interstitial oxygen near the interface between amorphous Al2O3 and the underlying amorphous InGaZn4O7, 0.3 Å from interface 2 in a-Al2O3, bonded to 3 Al for q = 0 and to 3 Al for q = -2 by r2SCAN (remark: one site in one model; shallow levels aren't counted; the defect moves or rebonds away from this site) → lowest-formation-energy charge state with the Fermi level at the valence band edge of amorphous InGaZn4O7 0.00 e, most stable charge state when EF lies at the CBM of a-InGaZn4O7 -2 e
Ge_Hf point defect close to the interface of amorphous HfO2 on amorphous InGaZn4O7, d = 1.1 Å from interface 1 into a-HfO2, local coordination 5 × O by HISS (remark: one site in one model; shallow levels aren't counted; includes a wider rearrangement of the stack) → lowest-formation-energy charge state with the Fermi level at the valence band edge of amorphous InGaZn4O7 2 e, most stable charge state when EF lies at the CBM of a-InGaZn4O7 0.00 e